Calculated properties

- LiH2I (P21/m, monoclinic): revPBE0 calculated bandgap energy 6.67 eV